| Compound | Space group | Functional | Result |
|---|---|---|---|
| ScZrAu2Ga2 | P-6m2 | r2SCAN | nearest neighbours (Au–Ga) 2.57 Å; nearest neighbours (Sc–Ga) 2.90 Å; nearest neighbours (Zr–Au) 2.93 Å |
| NbCoAl | P-62m | r2SCAN | nearest neighbours (Co–Al) 2.41 Å; nearest neighbours (Nb–Co) 2.64 Å |
| K2TlCdF5 | Immm | r2SCAN | nearest neighbours (Cd–F) 2.15 Å; nearest neighbours (K–F) 2.56 Å; nearest neighbours (Tl–F) 3.10 Å |
| Sc2ZrZn2 | Cmcm | r2SCAN | nearest neighbours (Sc–Zn) 2.84 Å; nearest neighbours (Zr–Zn) 2.91 Å |
| Mg4IrCu2 | R-3m | r2SCAN | nearest neighbours (Mg–Cu) 2.57 Å; nearest neighbours (Mg–Ir) 2.70 Å |
| CsK2IBr4 | C2/c | r2SCAN+rVV10 | nearest neighbours (I–Br) 2.74 Å; nearest neighbours (K–Br) 3.10 Å; nearest neighbours (Cs–Br) 3.44 Å |
| NiSbF5 | P-1 | r2SCAN+U | nearest neighbours (Ni–F) 1.97 Å; nearest neighbours (Sb–F) 1.98 Å |
| C6H3ClN2O5 | P21 | r2SCAN+rVV10 | nearest neighbours (H–O) 1.00 Å; nearest neighbours (C–H) 1.08 Å; nearest neighbours (O–N) 1.22 Å; nearest neighbours (C–O) 1.31 Å; nearest neighbours (C–C) 1.38 Å; nearest neighbours (C–Cl) 1.72 Å |
| TbBiI6 | C2 | r2SCAN+rVV10 | nearest neighbours (Tb–I) 3.03 Å; nearest neighbours (Bi–I) 3.08 Å |
| ordered Y2Te0.5Se2.5 | C2/m | r2SCAN+rVV10 | nearest neighbours (Y–Se) 2.74 Å; nearest neighbours (Y–Te) 3.09 Å |
| C13H14BrNO2S2 | P-1 | r2SCAN+rVV10 | nearest neighbours (C–H) 1.08 Å; nearest neighbours (C–N) 1.16 Å; nearest neighbours (C–O) 1.35 Å; nearest neighbours (C–C) 1.37 Å; nearest neighbours (C–S) 1.75 Å; nearest neighbours (C–Br) 1.90 Å |
| Ta6CrRu3 | P21/m | r2SCAN | nearest neighbours (Ta–Cr) 2.65 Å; nearest neighbours (Ta–Ru) 2.67 Å; nearest neighbours (Ta–Ta) 2.74 Å |
| AgPaVS4 | Imma | r2SCAN | nearest neighbours (Ag–S) 2.49 Å; nearest neighbours (V–S) 2.51 Å; nearest neighbours (Pa–S) 2.62 Å |
| Cs2YF5 | P4/mmm | r2SCAN | nearest neighbours (Y–F) 2.14 Å; nearest neighbours (Cs–F) 3.26 Å |
| InAsO4 | I41/amd | r2SCAN | nearest neighbours (As–O) 1.69 Å; nearest neighbours (In–O) 2.20 Å |
| Ca4Si3O9(OH)2 | Ama2 | r2SCAN | nearest neighbours (H–O) 0.96 Å; nearest neighbours (Si–O) 1.59 Å; nearest neighbours (Ca–O) 2.25 Å |
| Cs2SrBr3Cl | Immm | r2SCAN+rVV10 | nearest neighbours (Sr–Cl) 2.79 Å; nearest neighbours (Sr–Br) 2.92 Å; nearest neighbours (Cs–Br) 3.52 Å |
| AlVW2O8 | P2/c | r2SCAN+U | nearest neighbours (W–O) 1.84 Å; nearest neighbours (Al–O) 1.88 Å; nearest neighbours (V–O) 1.98 Å |
| CrPdPt6 | P4/mmm | r2SCAN | nearest neighbours (Cr–Pt) 2.73 Å; nearest neighbours (Pt–Pt) 2.73 Å; nearest neighbours (Pd–Pt) 2.76 Å |
| InAl5 | P4/mmm | r2SCAN | nearest neighbours (Al–Al) 2.81 Å; nearest neighbours (In–In) 2.93 Å |
| ordered Sr0.75Ca0.25CuO2 | Pmmm | r2SCAN | nearest neighbours (Cu–O) 1.90 Å; nearest neighbours (Ca–O) 2.50 Å; nearest neighbours (Sr–O) 2.58 Å |
| Mn3Ru3ZnP4 | P-6m2 | r2SCAN | nearest neighbours (Ru–P) 2.32 Å; nearest neighbours (Mn–P) 2.43 Å; nearest neighbours (Zn–P) 2.73 Å |
| CaIr4In2Ge4 | I-42m | r2SCAN | nearest neighbours (Ir–Ge) 2.36 Å; nearest neighbours (Ir–In) 2.74 Å; nearest neighbours (Ca–Ge) 3.19 Å |
| Rh3Ir3Pt | R-3 | r2SCAN | nearest neighbours (Ir–Ir) 2.68 Å; nearest neighbours (Rh–Ir) 2.69 Å; nearest neighbours (Ir–Pt) 2.72 Å |
| V2Ru | P-3m1 | r2SCAN | nearest neighbours (V–Ru) 2.55 Å; nearest neighbours (V–V) 2.57 Å |
| KTaI6 | F-43m | r2SCAN+rVV10 | nearest neighbours (Ta–I) 2.75 Å; nearest neighbours (K–I) 3.98 Å |
| Li3Mg2PuO6 | C2/m | r2SCAN | nearest neighbours (Li–O) 2.07 Å; nearest neighbours (Mg–O) 2.09 Å; nearest neighbours (Pu–O) 2.09 Å |
| Mg6PtGa2 | P-62m | r2SCAN | nearest neighbours (Mg–Pt) 2.65 Å; nearest neighbours (Mg–Ga) 2.87 Å |
| CeZrMoO6 | P42nm | r2SCAN+U | nearest neighbours (Mo–O) 2.02 Å; nearest neighbours (Zr–O) 2.08 Å; nearest neighbours (Ce–O) 2.20 Å |
| LaMgAu4Al2 | R-3m | r2SCAN | nearest neighbours (Au–Al) 2.70 Å; nearest neighbours (Mg–Au) 2.73 Å; nearest neighbours (La–Au) 3.15 Å |
| Rb2Mn3Se4 | Ibam | r2SCAN+rVV10 | nearest neighbours (Mn–Se) 2.52 Å; nearest neighbours (Rb–Se) 3.54 Å |
| GaAtBr | P1 | r2SCAN+rVV10 | nearest neighbours (Ga–Br) 2.32 Å; nearest neighbours (Ga–Ga) 2.42 Å; nearest neighbours (Ga–At) 2.61 Å |